Calculated properties

Task: estimate the r2SCAN result for intermetallic TiAl (Cmcm).
Answer: energy relative to competing phases 55 meV/atom and density of states at the Fermi level 0.72 per eV per atom